Calculated properties

At the optB88-vdW level, NbHf<sub>2</sub>Ag<sub>2</sub>PO<sub>10</sub> [C2, monoclinic] (remark: doubtful: it includes the strain energy of another functional's geometry) shows a mixing energy relative to AgHfPO<sub>5</sub> and AgHfNbO<sub>5</sub> in the C2/c structure of 10.15 meV atom⁻¹.